Computed values

When Hf4ReCu3 (space group I41/amd) is calculated with DFT-PBE, the V/N is 17 Å³/atom.
We ran r2SCAN+U+rVV10 on K$_{2}$LiFeCl$_{6}$ (space group P2$_{1}$/c) and found that its V/N is 23 Å³/atom.
When Li$_{3}$BiS$_{4}$ (space group I$\bar{4}$2m) is calculated with r2SCANh, the V/N is 22 Å³/atom.
We ran DFT-r2SCAN on KMgBi (space group P4/nmm) and found that its V/N is 34 Å³/atom.